DFT results

r²SCAN gives W₂FeB₂ (P4/mbm, tetragonal) a largest atomic magnetic moment of 2.39 Bohr magnetons, a volume magnetization μ0M of 0.00 T, a modulus of the electron spin polarization P(EF) of 0.00 % and a lowest energy among non-FM spin configurations, referenced to FM of -64 meV per magnetic atom.

Boltzmann transport in two models of scattering (r2SCAN's bands fitted to HSE06's, with spin-orbit coupling) gives BiSb₃Te₆ (R-3m, rhombohedral) (temperature: 600, bands: hse06, doping: 19) a two-signed Seebeck coefficient at 600 K of 0.0 μV/K.

r²SCAN gives Pb₃Ti₄SnW₄O₂₄ (P1, triclinic) a V/N of 12.4 Å3/atom.

r²SCAN gives Li₃Zn₅Al₃ (P3m1, trigonal) a density ρ of 4.31 g/cm^3, an energy above the lowest-energy combination of other phases of 126 meV atom⁻¹, a crystal binding energy relative to isolated atoms of 2.12 eV/atom and an electronic density of states at the Fermi level N(EF) of 0.35 per eV per atom.